{"formula": "amorphous Ga2O3", "case": "Ga atom (bonded to 4 O; to 5 O without the defect; 2.28 Å from the defect) at an O vacancy holding two H (charge +2; as one H on metal and a hydroxyl; the missing O was bonded to 3 Ga; nearest metals Ga at 1.8 Å, Ga at 1.9 Å, Ga at 2.3 Å, Ga at 3.0 Å and Ga at 3.7 Å)", "xc": "r2SCAN", "remark": "such values missed their lab check; a learned potential made the glass", "⁷¹Ga C_Q [MHz]": 9.9, "EFG tensor asymmetry": 0.86}